Computed values

Formula  Space group  Case  Functional  Calculated bandgap energy [eV]
ZnHgCdS3  P3m1, No. 156  under biaxial strain of -2.4% in the (0001) plane  PBE0  1.99
MoW3Se4Te4  Pmm2, No. 25  uniaxial ε_[001] = -3%, ε⊥ = 0  GLLB-SC  0.97